First-principles data

crystal	symmetry	functional	result
AlGaNAs	R3m, No. 160	PBEsol	unit-cell edge length a 3.570 Å; c lattice constant 17.95 Å; volumetric mass density 4.668 g/cm3; mean nearest-neighbour distance 2.060 Å; minimum interatomic distance 1.878 Å
ordered CdSe0.5Te0.5	P3m1, No. 156	PBEsol	unit-cell edge length a 4.443 Å; c lattice constant 7.273 Å; volumetric mass density 5.762 g/cm3; mean nearest-neighbour distance 2.679 Å; average distance between Se and its 4 nearest neighbours 2.668 Å